- SrI2(100) slab (Pnma, no. 62), film thickness 12.6 Å: HSE06@PBE computed band gap 4.79 eV
- TiIn3O6 (R3): RPBE net magnetic moment 0.05 μB per atom
- BiSbSeTe2 (R3m, no. 160), free-standing 2D crystal, 1-layer-thick film: PBE+D3(BJ) (remark: doubtful) electron affinity 4.31 eV
- VTiCN (R3m, no. 160), Hf-on-Ti substitution (Hf_Ti), 1 out of 7: GGA-PBEsol density of states within about 0.4 eV of the Fermi level 0.421 states/eV per atom
- CoFe, (010) film, about 12 Å thick ({110} on the underlying cubic axes), with W for the outermost Fe: WC computed band gap 0.00 eV
- rutile-type SiO2(100) slab, film thickness 6.3 Å: BKS (force field) surface energy 3.02 J/m² [experiment: SiO2 (amorphous): mean surface energy = 0.259 J/m² (296 K, heat of solution)]
- FePCl (Pmn2_1, no. 31): GGA-PBE (remark: without LO-TO splitting) highest zone-center phonon frequency 492 cm⁻¹
- MnCoAlSi(110) slab (F-43m, no. 216), film thickness 4.0 Å: GGA-PBE (remark: doubtful: it includes the strain energy of another functional's geometry) surface energy 2.01 J/m²
- ZrSiC2(11-20) slab (R3m, no. 160), film thickness 8.2 Å: GGA-PBE computed band gap 0.75 eV
- NiAl(001) slab (P2_13, no. 198), film thickness 9.3 Å: GGA-PBE density of states within about 0.2 eV of the Fermi level 0.370 states/eV per atom
- SiC (Pmma, no. 51): GGA-PBEsol lattice constant a 2.993 Å, lattice constant b 3.108 Å, lattice constant c 9.132 Å
- InGaSeTe (P3m1, no. 156), free-standing 2D crystal, 3-layer: PBEsol+D3(BJ) (remark: doubtful) electron affinity 4.83 eV
- CaCd2P2 (P-3m1, no. 164), C-on-P substitution (C_P), 1 out of 12: GGA-PBEsol lattice constant a 4.195 Å, lattice constant c 6.927 Å, mean distance from the doped site to its 7 nearest neighbours 2.555 Å, change in volume per atom -2.358 %
- SrPt5 (P6/mmm, no. 191): r2SCAN+rVV10 density of states within about 0.4 eV of the Fermi level 0.608 states/eV per atom
- TiSiC2 (P3m1, no. 156), Ta-on-Ti substitution (Ta_Ti) (site 2 of 3), 1 out of 9: SCAN (remark: doubtful: the moment doesn't fit the electron count, so bands are partly filled on this k-mesh) net spin moment of the cell 0.750 μB, largest spin moment on one atom 0.151 μB
- Ta2O5 (Pbam), neutral O vacancy (site 3 of 3), 28-atom cell: GGA-PBEsol computed widest gap near the Fermi level 2.233 eV, computed gap between filled and empty levels 0.925 eV [experiment: undoped Ta2O5 (phase not stated): band gap = 4.2 eV (300 K)]
- zinc-blende GaSb: GGA-PBEsol volume 28.5 Å³ per atom
- Hf2Ag (I4/mmm), (100) surface, 6.4 Å film: GGA-PBE density of states within about 0.2 eV of the Fermi level 1.230 states/eV per atom
- LiInO2 (R-3m), (11-20) surface, 7.9 Å film: DFT-LDA (remark: doubtful: it includes the strain energy of another functional's geometry) surface energy 1.59 J/m²
- bcc Fe: GGA-PBE net magnetic moment 2.13 μB per atom [experiment: saturation moment per atom = 2.22 μB (ground state)]
- BAs (P-6m2, no. 187), free-standing 2D crystal, 1-layer-thick film: rev-vdW-DF2 mean distance to the nearest neighbour 1.946 Å, height between the outermost atoms 0.000 Å, lattice constant a 3.371 Å
- ThCr2Si2-type BaRh2As2 (I4/mmm), Sr substituting for Ba, 1 in 5: r²SCAN lattice constant a 4.049 Å, lattice constant c 12.90 Å, mean distance from the doped site to its 20 nearest neighbours 3.689 Å, change in volume per atom -1.176 %
- Si3C2Ge (I-4m2), (100) surface, 4.9 Å film: GGA-PBEsol density of states within about 0.2 eV of the Fermi level 0.292 states/eV per atom
- NbMoS4 (P-6m2, no. 187), neutral S vacancy defect (Vac_S) (next to 3 Nb), 24-atom supercell, referenced to the pure elements: PBE+D3(BJ) formation energy 2.80 eV